{"compound": "As4KN3O6", "space_group": "P6/mmm, hexagonal", "method": "r2SCAN+D3(BJ)", "median ħω of optical transitions [eV]": 7.707}